| compound | space group | system | functional | remark | result |
|---|---|---|---|---|---|
| zinc blende indium phosphide | No. 216 | P vacancy, defects of charge +1, ignoring scattering from mobile carriers | HSE06 (partly with r2SCAN force constants) + T-matrix and Boltzmann transport | the same calculation in r2SCAN missed its lab check on dopants that give free carriers; the defect's scattering is probably a little low; a lower structure may have been missed; this charge state may not be the stable one | threshold defect concentration (lowering the lattice thermal conductivity at 300 K by 10%) 4.6e+17 cm⁻³; threshold defect concentration (lowering the lattice thermal conductivity at 300 K by 50%) 9.9e+18 cm⁻³ |
| zinc blende boron arsenide | - | Sb substitutional on As (Sb_As), uncharged | PBEsol (partly with r2SCAN force constants) + T-matrix and Boltzmann transport | the same calculation in r2SCAN missed its lab check | threshold defect concentration (lowering the lattice thermal conductivity at 300 K by 10%) 1.2e+18 cm⁻³; threshold defect concentration (lowering the lattice thermal conductivity at 300 K by 50%) 1.3e+19 cm⁻³ |
| magnesium oxide | No. 225 | Au substitutional on Mg (Au_Mg), q = +1, 2 unpaired spins, without phonon-carrier scattering | PBEsol (partly with r2SCAN force constants) + T-matrix and Boltzmann transport | the same calculation in r2SCAN missed its lab check on dopants that give free carriers; the defect's scattering is probably a little low; leaves out scattering by the defect's spin or reorientation | threshold defect concentration (lowering the lattice thermal conductivity at 300 K by 10%) 1.7e+19 cm⁻³; threshold defect concentration (lowering the lattice thermal conductivity at 300 K by 50%) 2.7e+20 cm⁻³ |
| hexagonal gallium nitride | - | Si substitutional on N (Si_N), charge state -1, free-carrier scattering neglected, directionally averaged | PBEsol (partly with r2SCAN force constants) + T-matrix and Boltzmann transport | the same calculation in r2SCAN missed its lab check on dopants that give free carriers; the defect's scattering is probably a little low; the change in the bonds probably reaches beyond the atoms calculated | threshold defect concentration (lowering the lattice thermal conductivity at 300 K by 10%) 7.5e+18 cm⁻³; threshold defect concentration (lowering the lattice thermal conductivity at 300 K by 50%) 1.1e+20 cm⁻³ |
| α-alumina | No. 167 | C substitutional on Al (C_Al), neutral charge state, 1 unpaired electron, off-center C, directionally averaged | r2SCAN + T-matrix and Boltzmann transport | this method missed its lab check; leaves out scattering by the defect's spin or reorientation | threshold defect concentration (lowering the lattice thermal conductivity at 300 K by 10%) 5.4e+19 cm⁻³ |
| diamond (carbon) | - | substitutional N (N_C), defects of charge -1, ignoring scattering from mobile carriers | PBEsol (partly with r2SCAN force constants) + T-matrix and Boltzmann transport | the same calculation in r2SCAN missed its lab check on dopants that give free carriers; from a small supercell, whose images affect the defect strongly | threshold defect concentration (lowering the lattice thermal conductivity at 300 K by 10%) 3.7e+18 cm⁻³; threshold defect concentration (lowering the lattice thermal conductivity at 300 K by 50%) 5.7e+19 cm⁻³ |
| 3C-silicon carbide | No. 216 | Y substitutional on C (Y_C), Y relaxes away from the ideal site, net defect charge +3, phonon scattering by carriers not included | HSE06 (partly with r2SCAN force constants) + T-matrix and Boltzmann transport | the same calculation in r2SCAN missed its lab check on dopants that give free carriers; the defect's scattering is probably a little low; may not be converged in the phonon mesh; from a small supercell, whose images affect the defect strongly | threshold defect concentration (lowering the lattice thermal conductivity at 300 K by 10%) 1.6e+18 cm⁻³; threshold defect concentration (lowering the lattice thermal conductivity at 300 K by 50%) 2.2e+19 cm⁻³ |
| monoclinic hafnium oxide | No. 14 | interstitial H (Hᵢ), charge state -1, free-carrier scattering neglected, directionally averaged | r2SCAN + T-matrix and Boltzmann transport | this method missed its lab check on dopants that give free carriers; the defect's scattering is probably a little low; the host's anharmonic force constants fit less well than usual | threshold defect concentration (lowering the lattice thermal conductivity at 300 K by 10%) 8e+19 cm⁻³ |
| wurtzite AlN | P63mc | interstitial O, charge +1, 1 unpaired electron, no free-carrier scattering, averaged over directions | HSE06 (partly with r2SCAN force constants) + T-matrix and Boltzmann transport | the same calculation in r2SCAN missed its lab check on dopants that give free carriers; the defect's scattering is probably a little low; leaves out scattering by the defect's spin or reorientation | threshold defect concentration (lowering the lattice thermal conductivity at 300 K by 10%) 7.6e+18 cm⁻³; threshold defect concentration (lowering the lattice thermal conductivity at 300 K by 50%) 1.3e+20 cm⁻³ |
| wurtzite ZnO | P63mc | Al on Zn's site, charge +1, no free-carrier scattering, averaged over directions | PBEsol (partly with r2SCAN force constants) + T-matrix and Boltzmann transport | the same calculation in r2SCAN missed its lab check on dopants that give free carriers; the defect's scattering is probably a little low | threshold defect concentration (lowering the lattice thermal conductivity at 300 K by 10%) 5.4e+19 cm⁻³; threshold defect concentration (lowering the lattice thermal conductivity at 300 K by 50%) 7.3e+20 cm⁻³ |
| wurtzite BeO | P63mc | P on O's site, charge -1, no free-carrier scattering, averaged over directions | HSE06 (partly with r2SCAN force constants) + T-matrix and Boltzmann transport | the same calculation in r2SCAN missed its lab check on dopants that give free carriers; the defect's scattering is probably a little low; the change in the bonds probably reaches beyond the atoms calculated | threshold defect concentration (lowering the lattice thermal conductivity at 300 K by 10%) 7.2e+18 cm⁻³; threshold defect concentration (lowering the lattice thermal conductivity at 300 K by 50%) 9e+19 cm⁻³ |
| indium gallium zinc oxide | No. 160 | Sc substitutional on Zn (Sc_Zn), ordered structure, charge state +1, phonon-carrier scattering neglected, directionally averaged | r2SCAN + T-matrix and Boltzmann transport | this method missed its lab check on dopants that give free carriers; the defect's scattering is probably a little low; the real, disordered material conducts heat much less well | threshold defect concentration (lowering the lattice thermal conductivity at 300 K by 10%) 2.7e+20 cm⁻³ |
| zinc blende GeSi | - | W substitutional on Si (W_Si), ordered structure, neutral charge state, 2 unpaired electrons | HSE06 (partly with r2SCAN force constants) + T-matrix and Boltzmann transport | the same calculation in r2SCAN missed its lab check; leaves out scattering by the defect's spin or reorientation; from a small supercell, whose images affect the defect strongly; the real, disordered material conducts heat much less well | threshold defect concentration (lowering the lattice thermal conductivity at 300 K by 10%) 7.5e+17 cm⁻³; threshold defect concentration (lowering the lattice thermal conductivity at 300 K by 50%) 2.1e+19 cm⁻³ |
| zinc blende boron phosphide | - | O substitutional on P (O_P), neutral charge state with 1 unpaired electron | r2SCAN + T-matrix and Boltzmann transport | this method missed its lab check; leaves out scattering by the defect's spin or reorientation | threshold defect concentration (lowering the lattice thermal conductivity at 300 K by 10%) 8e+18 cm⁻³; threshold defect concentration (lowering the lattice thermal conductivity at 300 K by 50%) 1.1e+20 cm⁻³ |
| cubic zinc telluride | - | Cd substitutional on Zn (Cd_Zn), uncharged | r2SCAN + T-matrix and Boltzmann transport | this method missed its lab check; a lower structure may have been missed; this charge state may not be the stable one | threshold defect concentration (lowering the lattice thermal conductivity at 300 K by 10%) 4e+19 cm⁻³; threshold defect concentration (lowering the lattice thermal conductivity at 300 K by 50%) 7.3e+20 cm⁻³ |
| diamond cubic silicon | No. 227 | substitutional As (As_Si), defects of charge +1, ignoring scattering from mobile carriers | HSE06 (partly with r2SCAN force constants) + T-matrix and Boltzmann transport | the same calculation in r2SCAN missed its lab check on dopants that give free carriers | threshold defect concentration (lowering the lattice thermal conductivity at 300 K by 10%) 1.1e+19 cm⁻³; threshold defect concentration (lowering the lattice thermal conductivity at 300 K by 50%) 1.9e+20 cm⁻³ |
| zinc blende gallium arsenide | - | interstitial H (Hᵢ), defects of charge -1, ignoring scattering from mobile carriers | HSE06 (partly with r2SCAN force constants) + T-matrix and Boltzmann transport | the same calculation in r2SCAN missed its lab check on dopants that give free carriers; the defect's scattering is probably a little low; from a small supercell, whose images affect the defect strongly | threshold defect concentration (lowering the lattice thermal conductivity at 300 K by 10%) 7.9e+18 cm⁻³; threshold defect concentration (lowering the lattice thermal conductivity at 300 K by 50%) 1.4e+20 cm⁻³ |
| bixbyite In2O3 | Ia-3 | As on In's site, S6-symmetric In site, charge +2, no free-carrier scattering | HSE06 (partly with r2SCAN force constants) + T-matrix and Boltzmann transport | the same calculation in r2SCAN missed its lab check on dopants that give free carriers; the defect's scattering is probably a little low | threshold defect concentration (lowering the lattice thermal conductivity at 300 K by 10%) 1.4e+20 cm⁻³ |
| beta-gallium oxide | No. 12 | P substitutional on O (P_O), threefold-coordinated O site with two tetrahedral Ga neighbors, -1 charge state, P displaced off-site, free-carrier scattering neglected, directionally averaged | PBEsol (partly with r2SCAN force constants) + T-matrix and Boltzmann transport | the same calculation in r2SCAN missed its lab check on dopants that give free carriers; the defect's scattering is probably a little low | threshold defect concentration (lowering the lattice thermal conductivity at 300 K by 10%) 3.4e+19 cm⁻³; threshold defect concentration (lowering the lattice thermal conductivity at 300 K by 50%) 5.5e+20 cm⁻³ |
| c-boron nitride | - | Na substitutional on B (Na_B), q = +1, 3 unpaired spins, without phonon-carrier scattering | PBEsol (partly with r2SCAN force constants) + T-matrix and Boltzmann transport | the same calculation in r2SCAN missed its lab check on dopants that give free carriers; the defect's scattering is probably a little low; leaves out scattering by the defect's spin or reorientation; from a small supercell, whose images affect the defect strongly | threshold defect concentration (lowering the lattice thermal conductivity at 300 K by 10%) 2.8e+18 cm⁻³; threshold defect concentration (lowering the lattice thermal conductivity at 300 K by 50%) 5.3e+19 cm⁻³ |